An H atom (of a hydroxyl; nearest O at 0.969 and 2.49 Å; its O has Ga at 1.87 Å (which has 4 O), Zn at 2.01 Å (4 O)) at interstitial H (charge -1; as a hydroxyl; nearest metals Ga at 2.4 Å, Zn at 2.5 Å, Zn at 2.9 Å, Zn at 2.9 Å and Ga at 3.1 Å) in amorphous InGaZnO4 (cooled at 3 K/ps) was studied in r2SCAN (remark: such values missed their lab check, which had only other elements; a learned potential made the glass; metals trap two of the electrons, and in HSE06 such forms are almost never as stable as charge +1), where its nuclear quadrupole coupling constant C_Q of ²H equals 0.291 MHz and its quadrupole asymmetry parameter η equals 0.06.